DFT results

- TaW5Mo3 [P-1]: r2SCAN meta-GGA average net Bader charge per Ta atom 0.72 e, average net Bader charge per W atom -0.18 e, average net Bader charge per Mo atom 0.06 e
- LaFe2C3 [Cmcm]: r2SCAN meta-GGA average net Bader charge per La atom 1.73 e, average net Bader charge per Fe atom 0.65 e, average net Bader charge per C atom -1.01 e
- mercury tungsten oxide Hg2W2O7 [No. 13]: r2SCAN meta-GGA average net Bader charge per Hg atom 0.67 e, average net Bader charge per W atom 3.11 e, average net Bader charge per O atom -1.08 e
- yttrium scandium silver germanide YScAg2Ge2 [No. 156]: r2SCAN meta-GGA average net Bader charge per Y atom 1.70 e, average net Bader charge per Sc atom 1.59 e, average net Bader charge per Ag atom -0.70 e, average net Bader charge per Ge atom -0.95 e
- ScV2Ru3 [P4/mmm]: r2SCAN meta-GGA average net Bader charge per Sc atom 1.49 e, average net Bader charge per V atom 1.13 e, average net Bader charge per Ru atom -1.25 e
- C12H12Cl2N4O4Pd [No. 9]: r²SCAN+rVV10 average net Bader charge per Pd atom 0.69 e, average net Bader charge per C atom 0.11 e, average net Bader charge per O atom -0.50 e, average net Bader charge per N atom -0.40 e, average net Bader charge per H atom 0.23 e, average net Bader charge per Cl atom -0.57 e
- intermetallic BaPd2Ag10 [No. 69]: r2SCAN meta-GGA average net Bader charge per Ba atom 1.32 e, average net Bader charge per Pd atom -0.33 e, average net Bader charge per Ag atom -0.07 e
- intermetallic CaMg2Ru [No. 63]: r2SCAN meta-GGA average net Bader charge per Ca atom 1.27 e, average net Bader charge per Mg atom 1.18 e, average net Bader charge per Ru atom -3.62 e
- Pt12AgZn3 [P4/mmm]: r2SCAN meta-GGA average net Bader charge per Pt atom -0.23 e, average net Bader charge per Ag atom 0.35 e, average net Bader charge per Zn atom 0.82 e
- Ba4Se3Cl [No. 139]: r²SCAN+rVV10 average net Bader charge per Ba atom 1.36 e, average net Bader charge per Se atom -1.51 e, average net Bader charge per Cl atom -0.91 e
- Cu2MgF8 [P21/c]: r2SCAN meta-GGA average net Bader charge per Cu atom 1.62 e, average net Bader charge per Mg atom 1.81 e, average net Bader charge per F atom -0.63 e
- VBa2O2F5 [No. 2]: r2SCAN meta-GGA average net Bader charge per Ba atom 1.73 e, average net Bader charge per V atom 2.36 e, average net Bader charge per O atom -0.94 e, average net Bader charge per F atom -0.79 e
- copper gold gallium antimonide CuAu7Ga2Sb2 [No. 139]: r2SCAN meta-GGA average net Bader charge per Cu atom 0.40 e, average net Bader charge per Au atom -0.41 e, average net Bader charge per Ga atom 0.69 e, average net Bader charge per Sb atom 0.54 e
- Y5SbTe5 [No. 12]: r²SCAN+rVV10 average net Bader charge per Y atom 1.75 e, average net Bader charge per Sb atom -1.88 e, average net Bader charge per Te atom -1.37 e
- thallium magnesium tin oxide Tl2MgSnO6 [No. 146]: r2SCAN meta-GGA average net Bader charge per Tl atom 1.59 e, average net Bader charge per Mg atom 1.77 e, average net Bader charge per Sn atom 2.54 e, average net Bader charge per O atom -1.25 e
- potarite (HgPd) [No. 123]: r2SCAN meta-GGA average net Bader charge per Pd atom -0.10 e, average net Bader charge per Hg atom 0.10 e
- intermetallic MgPtIn4 [No. 140]: r2SCAN meta-GGA average net Bader charge per Mg atom 1.55 e, average net Bader charge per Pt atom -1.75 e, average net Bader charge per In atom 0.05 e
- intermetallic Mg13Co [No. 12]: r2SCAN meta-GGA average net Bader charge per Mg atom 0.68 e, average net Bader charge per Co atom -7.60 e
- intermetallic Cu2Au4ZnIn [No. 166]: r2SCAN meta-GGA average net Bader charge per Cu atom 0.33 e, average net Bader charge per Au atom -0.55 e, average net Bader charge per Zn atom 0.67 e, average net Bader charge per In atom 0.87 e
- La6SnGe2 [Immm]: r2SCAN meta-GGA average net Bader charge per La atom 0.86 e, average net Bader charge per Sn atom -2.02 e, average net Bader charge per Ge atom -1.57 e
- UTeO5 [No. 57]: r²SCAN+rVV10 average net Bader charge per U atom 3.07 e, average net Bader charge per Te atom 2.47 e, average net Bader charge per O atom -1.11 e
- Mg6In5Sn [Cmmm]: r2SCAN meta-GGA average net Bader charge per Mg atom 1.43 e, average net Bader charge per In atom -1.38 e, average net Bader charge per Sn atom -1.63 e
- Hf2CaTeO8 [No. 65]: r2SCAN meta-GGA average net Bader charge per Ca atom 1.61 e, average net Bader charge per Hf atom 2.73 e, average net Bader charge per Te atom 3.51 e, average net Bader charge per O atom -1.32 e
- yttrium platinum copper silicide Y2Pt4CuSi3 [No. 115]: r2SCAN meta-GGA average net Bader charge per Y atom 1.85 e, average net Bader charge per Pt atom -1.65 e, average net Bader charge per Cu atom 0.11 e, average net Bader charge per Si atom 0.93 e
- intermetallic Hf3Au4Sn4 [No. 121]: r2SCAN meta-GGA average net Bader charge per Hf atom 1.78 e, average net Bader charge per Au atom -1.55 e, average net Bader charge per Sn atom 0.22 e
- NiSbAsO6 [No. 163]: r²SCAN+U average net Bader charge per Ni atom 1.44 e, average net Bader charge per Sb atom 3.07 e, average net Bader charge per As atom 2.86 e, average net Bader charge per O atom -1.23 e
- zirconium selenide Zr3Se [No. 86]: r2SCAN meta-GGA average net Bader charge per Zr atom 0.56 e, average net Bader charge per Se atom -1.69 e
- Ca2Ir4GeP3 [P-4m2]: r2SCAN meta-GGA average net Bader charge per Ca atom 1.41 e, average net Bader charge per Ir atom -0.70 e, average net Bader charge per Ge atom 0.51 e, average net Bader charge per P atom -0.18 e
- ThCr2Si2-type Ni2CeAs2: r2SCAN meta-GGA average net Bader charge per Ce atom 1.53 e, average net Bader charge per Ni atom -0.07 e, average net Bader charge per As atom -0.70 e
- intermetallic AgGa5Al6 [No. 12]: r2SCAN meta-GGA average net Bader charge per Ag atom -0.71 e, average net Bader charge per Ga atom -0.46 e, average net Bader charge per Al atom 0.51 e
- tantalum niobium silicide TaNb4Si3 [No. 140]: r2SCAN meta-GGA average net Bader charge per Ta atom 0.57 e, average net Bader charge per Nb atom 0.79 e, average net Bader charge per Si atom -1.24 e
- La2AcO4Br [P4/mmm]: r2SCAN meta-GGA average net Bader charge per La atom 2.04 e, average net Bader charge per Ac atom 2.27 e, average net Bader charge per O atom -1.38 e, average net Bader charge per Br atom -0.83 e